Simulation summary

| crystal | case | functional | remark | FWHM at 0 K of the luminescence from hole capture by a centre of charge -1 [eV] |
|---|---|---|---|---|
| Si | Si interstitial adjacent to an Au substitutional, net spin moment: 1 μB for charge 0, 0 μB for charge -1, metastable defect configuration for charge -1 | r2SCAN meta-GGA | it has rearranged away from the named sites; one charge is never the lowest (negative U); one charge would lose its carrier to a band; such values missed their lab check | 0.04 |